A (0 0 1) slab of Hf<sub>2</sub>IrPd (No. 12) (t<sub>film</sub> = 19.9 Å) was studied in PBEsol, where its work function equals 4.42 eV.
Within vdW-DF, a (0 0 1) slab of MgLa<sub>2</sub> (No. 63) (t<sub>film</sub> = 14.3 Å) (remark: doubtful: the cells may differ in a second way, such as a distortion that only some of them made, so their differences needn't come from the stated change) is found to have a work function of 2.27 eV.
A (1 1 0) slab of NiAl<sub>5</sub> (No. 123) (t<sub>film</sub> = 5.9 Å) was studied in r²SCAN, where its work function equals 4.52 eV.
The (100) surface of D023 ZrAl3 (I4/mmm) (8.0 Å film) was studied in r²SCAN, where its work function equals 4.31 eV. Experiment gives ZrAl3 (phase not stated) a work function of 3.31 eV (1400 K, approximate).
A (1 1 0) slab of Ir<sub>2</sub>InGa (No. 123) (t<sub>film</sub> = 8.4 Å) was studied in HSE12s+SOC, where its work function equals 4.78 eV.
Within PBEsol, a (1 0 0) slab of Mg<sub>2</sub>InBi (No. 59) (t<sub>film</sub> = 10.5 Å) is found to have a work function of 3.67 eV.
A 2D sheet of TiMo<sub>2</sub>S<sub>6</sub> (No. 8) (2-layer) was studied in rVV10, where its work function equals 6.17 eV.
Within r²SCAN+SOC, the (10-10) surface of Ti2Rh3Cu (P-3m1) (3.7 Å film) is found to have a work function of 4.24 eV.
A (0 1 0) slab of Zr<sub>2</sub>TiN (No. 71) (t<sub>film</sub> = 6.1 Å) was studied in r²SCAN, where its work function equals 3.24 eV.
A (1 0 0) slab of double perovskite Sr<sub>2</sub>CuOsO<sub>6</sub> (t<sub>film</sub> = 5.3 Å) was studied in LDA (remark: doubtful), where its work function equals 4.20 eV.
Within r²SCAN, a (10-10) slab of Fe<sub>6</sub>Ge<sub>2</sub>P (No. 189) (t<sub>film</sub> = 16.4 Å) is found to have a work function of 4.56 eV.
Within PBEsol, a neutral vacant niobium site in a sheet of triniobium octabromide (supercell of 33 atoms) (remark: doubtful) is found to have a work function of 4.56 eV.
The (100) surface of Fe2Al (I4/mmm) (7.2 Å film) was studied in r²SCAN, where its work function equals 3.84 eV.
A (11-20) slab of UV<sub>2</sub>O<sub>6</sub> (No. 162) (t<sub>film</sub> = 9.9 Å) was studied in PBEsol (remark: doubtful), where its work function equals 4.45 eV.
A (10-10) slab of BaAg<sub>2</sub>Al (No. 194) (t<sub>film</sub> = 7.9 Å) was studied in HSE03+SOC, where its work function equals 3.14 eV.
A (11-20) slab of TiNb<sub>3</sub>C<sub>2</sub>As<sub>2</sub> (No. 156) (t<sub>film</sub> = 8.2 Å) was studied in r²SCAN+rVV10, where its work function equals 4.19 eV.
A (0 0 1) slab of Ti<sub>2</sub>Ga (No. 63) (t<sub>film</sub> = 4.5 Å) was studied in r²SCAN+SOC, where its work function equals 4.46 eV.
Within HSE12s+SOC, a (1 1 0) slab of MgPt<sub>2</sub>Al (No. 123) (t<sub>film</sub> = 8.2 Å) is found to have a work function of 4.49 eV.
Within r²SCAN, a (1 1 0) slab of TiWMoAl (No. 216) (t<sub>film</sub> = 8.8 Å) is found to have a work function of 4.62 eV.
A (10-10) film of Y3Pt2AuZn3 (about 13 Å thick, with La for the outermost Y) was studied in r²SCAN, where its work function equals 2.68 eV.
A (1 0 0) slab of Au<sub>3</sub>Ag<sub>2</sub>In (No. 59) (t<sub>film</sub> = 7.2 Å) was studied in r²SCAN, where its work function equals 4.70 eV.
A (1 1 0) slab of Ag<sub>4</sub>Si (No. 114) (t<sub>film</sub> = 7.7 Å) was studied in v2-sregTM, where its work function equals 4.31 eV.
Within HISS, a (1 0 0) slab of YCo<sub>2</sub>Si<sub>2</sub> (No. 139) (t<sub>film</sub> = 5.7 Å) is found to have a work function of 4.05 eV.
Within SG4, a (10-10) slab of La<sub>6</sub>InSn<sub>2</sub> (No. 189) (t<sub>film</sub> = 22.6 Å) is found to have a work function of 2.62 eV.